{"formula": "Al/Cu(100) (single adatom, 3% biaxial tensile strain)", "xc": "transition-state theory on r2SCAN+rVV10", "remark": "not checked against measurements", "rate constant k_hop(25 °C) per path, easiest direction [s⁻¹]": 390, "rate constant k_hop(100 °C) per path, easiest direction [s⁻¹]": 44000, "rate constant k_hop(250 °C) per path, easiest direction [s⁻¹]": 9.8e+06, "rate constant k_hop(400 °C) per path, easiest direction [s⁻¹]": 2e+08}